formula  symmetry  case  theory  remark  result  observed
SrCaTiSnO$_{6}$  Pmm2  -  DFT (r2SCAN)  -  calculated VBM–CBM gap 3.61 eV  -
ZrTi6N7  C2/m  +0.75% biaxial strain in the (001) plane  DFT (PBEsol)  -  unit-cell parameter a 10.06 Å; b-axis lattice constant 3.039 Å; c lattice constant 9.017 Å; density 5.769 g cm⁻³; mean nearest-neighbour distance 2.090 Å; shortest bond length from Zr to its first coordination sphere 2.202 Å  -
InGaSb2  P3m1  -  PET-OMat-S (machine-learned potential)  -  Voigt–Reuss–Hill shear modulus 20.87 GPa; Young's modulus (Voigt–Reuss–Hill average) 53.10 GPa; c$_{11}$ 68.27 GPa; c$_{12}$ 27.69 GPa; c$_{13}$ 19.12 GPa; c$_{33}$ 80.81 GPa  -
HfSiO$_{4}$ (hafnium orthosilicate)  Cmmm  biaxial ε$_{∥}$ = -1%, (001) plane  PBE0@PBE  -  calculated VBM–CBM gap 4.51 eV  unstrained HfSiO4 (amorphous): band gap 6.0 eV
InAlS$_{3}$  Cm  -3% strain applied along the [010] axis  CHGNet 0.3.0+D3(BJ) (machine-learned potential)  -  volume 20.1 Å³/atom  -
YP (yttrium monophosphide)  Fm-3m  same cell size and shape as ErP  PET-OMat-S (machine-learned potential)  without LO-TO splitting  maximum zone-center phonon frequency (no LO-TO splitting) 237 cm^-1  -
Ge$_{2}$Si$_{3}$  Cm  -  GFN1-xTB (tight binding)  doubtful  CBM effective mass 0.31 m_0  -
LaAgNi  P-6m2  -  PET-OMat-S (machine-learned potential)  without LO-TO splitting  maximum zone-center phonon frequency (no LO-TO splitting) 184 cm^-1  -
Pb$_{2}$SnTiO$_{6}$  R3m  -  MACE-MPA-0 (machine-learned potential)  -  volume 13.5 Å³/atom  -
NbMoN$_{2}$  Pmma  -  rev-vdW-DF2  -  average DOS within approximately ±0.4 eV of the Fermi level 0.439 states/eV per atom  -
Sc$_{4}$GaN$_{5}$  I4/mmm  -  SevenNet-l3i5 (machine-learned potential)  -  volume 11.3 Å³/atom  -
BaNbIr$_{6}$Si$_{4}$  P6/mmm  -  DFT (PBEsol)  -  average DOS within approximately ±0.4 eV of the Fermi level 0.611 states/eV per atom  -